Simulation summary

Task: estimate the DFT-PBE result for lutetium tantalate [Cmmm, no. 65] (remark: doubtful).
Answer: average electron effective mass 0.91 m0

Task: estimate the DFT-PBE result for Al1 In2 N4 Sc1 [Cm, no. 8].
Answer: average electron effective mass 0.18 m0

Task: estimate the DFT-PBE result for Al2 Lu1 O6 Y1 [P-3m1, no. 164].
Answer: average electron effective mass 0.38 m0

Q: What does PBE+D3(BJ) give for Ga4Se3S [P-6m2]?
A: The average electron effective mass is 0.16 m0.

Task: estimate the r²SCAN+D4 result for C2 Cs1 Lu1 O6 [C2/c, no. 15] (+1% uniaxial strain along [100]).
Answer: average electron effective mass 1.06 m0

Q: What does PBE+D3(BJ) give for As1 F8 Ta1 [Cmmm, no. 65] (on the lattice of SbTaF8)?
A: The average electron effective mass is 2.22 m0.

In experiments on unstrained KTaO3 (perovskite, Pm-3m), the electron mass is 0.8 m_e (density-of-states, Seebeck coefficient).
Task: estimate the DFT-PBEsol result for KTaO3 [Pm-3m] (-3% uniaxial strain along [111]) (remark: doubtful: the result may have an error that comes from the set-up or the analysis).
Answer: average electron effective mass 0.40 m0

Q: What does DFT-PBEsol give for N2 O1 Si1 Ti1 [Cc, no. 9] (remark: doubtful)?
A: The average electron effective mass is 4.46 m0.

Task: estimate the DFT-r2SCAN result for Al3 In5 N8 [C2/m, no. 12] (-0.5% biaxial strain in the (010) plane).
Answer: average electron effective mass 0.18 m0

Q: What does DFT-PBE give for NaAlSi2O6 jadeite (+0.75% biaxial strain in the (001) plane)?
A: The average electron effective mass is 0.43 m0.

Task: estimate the DFT-r2SCAN result for Cd2 F6 Hg1 [P-3m1, no. 164].
Answer: average electron effective mass 0.42 m0

Task: estimate the GLLB-SC result for Br1 Cl2 I1 Sr2 [R3m, no. 160].
Answer: average electron effective mass 0.38 m0

Q: What does WC give for Al2 N5 Sc3 [R-3m, no. 166]?
A: The average electron effective mass is 0.32 m0.

Q: What does GLLB-SC give for B1 Ga1 N2 [P-62m, no. 189] (at 2 GPa)?
A: The average electron effective mass is 0.46 m0.

Task: estimate the DFT-PBE result for Br1 Pb2 Sb1 [P3m1, no. 156].
Answer: average electron effective mass 0.38 m0

Q: What does vdW-DF-cx give for O6 Sn5 [P2_1/c, no. 14] (+2.4% uniaxial strain along [001])?
A: The average electron effective mass is 0.65 m0.